r²SCAN run on MgCr2V2S8 (space group Imm2), at 300 K finished: lattice thermal conductivity within one 100 nm grain (a) = 1.3 W/(m K), lattice thermal conductivity within one 100 nm grain (b) = 1.1 W/(m K), lattice thermal conductivity within one 100 nm grain (c) = 0.97 W/(m K)
r²SCAN run on Bi₁₂RuO₂₀ (bismuth ruthenium oxide) (space group I23) (remark: has imaginary modes) finished: most imaginary phonon frequency = -40 cm-1, highest phonon frequency = 651 cm-1